First-principles data

orthorhombic Ba2MgS3 in Pnma | HSEsol | total magnetic moment per atom: 0.00 μ_B/atom
orthorhombic BeAl2O4 in Imma | r2SCAN | total magnetic moment per atom: 0.00 μ_B/atom
tetragonal La5RhTe4 in P4/nmm | PBEsol | total magnetic moment per atom: 0.00 μ_B/atom
Ni6Ir15Cu2Au4 in C2/m | r2SCAN (remark: the magnetic order is undecided) | total magnetic moment per atom: 0.16 μ_B/atom
tetragonal YSi in I4_1/amd | r²SCAN+rVV10 (remark: the magnetic order is undecided) | total magnetic moment per atom: 0.12 μ_B/atom
LaY2S4 in Cmcm | r2SCAN | total magnetic moment per atom: 0.00 μ_B/atom
monoclinic Pt2Si3 in P2_1/c | r2SCAN | total magnetic moment per atom: 0.00 μ_B/atom
PdPtIn2 in Cmcm | r2SCAN | total magnetic moment per atom: 0.00 μ_B/atom
cubic ordered Hg0.25Cd0.75Se in P-43m | r²SCAN+rVV10 | total magnetic moment per atom: 0.00 μ_B/atom
trigonal BiAl(BO3)2 in P-31c | r2SCAN | total magnetic moment per atom: 0.00 μ_B/atom
KLiCa2Mn2V4(PO4)6 in P1 | r²SCAN+U | total magnetic moment per atom: 0.00 μ_B/atom
CaY7SbSi3O20 in P1 | r2SCAN | total magnetic moment per atom: 0.00 μ_B/atom
tetragonal Mg8Hg23BeS32 in P-42m | HSEsol | total magnetic moment per atom: 0.00 μ_B/atom
orthorhombic Ba7Ca8GeO16 in Pmn2_1 | r²SCAN0 | total magnetic moment per atom: 0.00 μ_B/atom
orthorhombic Mn2GeTe in Ima2 | r2SCAN | total magnetic moment per atom: 0.00 μ_B/atom
cubic In3TaSe4 in I-43m | r²SCAN+rVV10 | total magnetic moment per atom: 0.00 μ_B/atom
LuNbO4 in C2/m | r2SCAN | total magnetic moment per atom: 0.00 μ_B/atom
orthorhombic KBa2NbO4(O2) in Pnma | r2SCAN | total magnetic moment per atom: 0.00 μ_B/atom
cubic TiRuIrGa in F-43m | r2SCAN | total magnetic moment per atom: 0.00 μ_B/atom
Mg8Zn3GaSe12 in Cm | HSEsol | total magnetic moment per atom: 0.00 μ_B/atom
monoclinic LiNb12C9O6 in C2/m | r2SCAN | total magnetic moment per atom: 0.00 μ_B/atom
ScH2Cl in P-3m1 | r2SCAN | total magnetic moment per atom: 0.00 μ_B/atom
orthorhombic GaS2 in Pmm2 | optB86b-vdW | total magnetic moment per atom: 0.00 μ_B/atom
orthorhombic CsB2C4N in Amm2 | r2SCAN | total magnetic moment per atom: 0.00 μ_B/atom